DFT results

Task: estimate the RPBE//rev-vdW-DF2 result for SiFN(CH₃)₂(ads) → N(CH₃)₂(ads) + SiF(ads) on Si-terminated t-MoSi₂(112) (remark: not checked against measurements; the surface itself rearranges).
Answer: ΔrE for separately adsorbed species -0.15 eV

Task: estimate the RPBE//rev-vdW-DF2 result for the reaction Ta((CH3)3CNH)(NH3)* → Ta((CH3)3CNH2)(NH2)* on N-terminated ε-TaN(10-11) (remark: this method puts whole depositions too far uphill).
Answer: ΔrE for separately adsorbed species -0.45 eV

Task: estimate the optB88-vdW//r2SCAN+rVV10 result for the reaction [C8H17S]* + MoCl5 → Cl* + [C8H17S]MoCl4* at a full inhibitor layer of 1-octanethiol (bound by OctSH → C8H17S* + ½ H2; 5.9 per nm²) on clean Mo(110) (simulation cell cross-section 1.54 nm²) (remark: not checked against measurements).
Answer: overall reaction energy, separated reactants to separated products 2.02 eV

Task: estimate the rev-vdW-DF2 result for the reaction SiCl2I2* → SiCl2I* + I* on Si-terminated MnP-type RhSi(011) (axes b < a < c) (remark: not checked against measurements).
Answer: ΔrE for separately adsorbed species -1.49 eV

Task: estimate the rev-vdW-DF2//r2SCAN+rVV10 result for the reaction Ru(tmm)(CO)3 → Ru(tmm)(CO)2* + CO (Ru(tmm)(CO)3 = tricarbonyl(trimethylenemethane)ruthenium) at a full inhibitor layer of pyridine (bound by pyridine + H* → C5H6N*; 1.4 per nm²) on a-TiO₂ slab with 4.1 surface OH per nm² (simulation cell cross-section 1.46 nm²) (remark: not checked against measurements; one patch of a glass that a learned potential made; the reference layer relaxed to a lower form; the separated products may be too high).
Answer: overall reaction energy, separated reactants to separated products 0.76 eV

Q: What does HSE06-D3(BJ)//r2SCAN+rVV10 give for the reaction O-H* + O-Sn(NMe2)3* → (O)2Sn(NMe2)2* + HNMe2 (later ligand exchange; following O-H* + Sn(NMe2)4 → O-Sn(NMe2)3* + HNMe2; the grafted Sn is bonded to one O and one OH of the surface) on hydroxylated (0001) surface of wurtzite-type ZnO, bearing 5.6 bridging OH groups per square nanometre (periodic surface cell, 1.08 nm²) (remark: not checked against measurements; the polar slab has an unscreened field)?
A: The energy of reaction to the separated products is 0.48 eV, the reaction energy ΔE before by-product desorption, products adsorbed is -0.32 eV and the desorption energy of the volatile product is 0.81 eV.

Q: What does rev-vdW-DF2 give for the reaction Mo((CH3)3CN)2(N(CH3)2)2(NH3)* → Mo((CH3)3CN)2(N(CH3)2)2* + NH3* on Mo/N-terminated β-Mo2N(001) (remark: this method puts whole depositions too far uphill; the program warned about an electronic state)?
A: The ΔrE for separately adsorbed species is -0.89 eV.

Task: estimate the RPBE//r2SCAN+rVV10 result for the etch step (*N)2SiF2 + HF(g) + iPrOH(g) → (*N)SiF3 + *NH + CH3(CH(CH3)(OH))(g) (HF breaking the Si-N back bond, with iPrOH as the proton's relay; once the site has reacted with 1 HF; the site also has a dative bond to *NH2) on β-Si3N4(0001) with 6.0 NH2 and 6.0 NH per nm² (1.50 nm² cell) (remark: not checked against measurements; other bonds change too).
Answer: energy of the separated products relative to the separated reactants for the best site found -1.34 eV

Q: What does HSE06-D3(BJ)//r2SCAN+rVV10 give for the reaction [C8H18O3P]* + Ru(tmm)(CO)3 → [C8H18O3P]Ru(tmm)(CO)2* + CO (Ru(tmm)(CO)3 = tricarbonyl(trimethylenemethane)ruthenium) at a full inhibitor layer of octylphosphonic acid (bound by OctPO3H2 + OH* → PC8H18O3* + H2O; 0.7 per nm²) on methylated amorphous SiO2 (a model of SiOCH), with 2.8 Si-CH3 and 1.4 OH per nm² (1.45 nm² cell) (remark: not checked against measurements; one patch of a glass that a learned potential made; the slab may have a lower form)?
A: The reaction energy to the adsorbed products, relative to the separated reactants is 0.89 eV.

Q: What does optB88-vdW//rev-vdW-DF2 give for the reaction CCCC* → CCC* + C* on Al/Rh-terminated RhAl(110) (remark: not checked against measurements)?
A: The ΔrE for separately adsorbed species is 1.29 eV.

Q: What does r2SCAN+rVV10//rev-vdW-DF2 give for the reaction H2* → 2 H* on Ru(0001) precovered with 2.5 (Cp) per nm² (1.59 nm² cell) (remark: not checked against measurements; an adsorbed state may be short-lived)?
A: The ΔrE for separately adsorbed species is -1.14 eV.

Task: estimate the optB88-vdW//rev-vdW-DF2 result for the dissociation of adsorbed CHCH₂CCCHCHC into adsorbed CHCHCCCHCHC and H on Ir(211) (remark: not checked against measurements).
Answer: ΔrE for separately adsorbed species -0.39 eV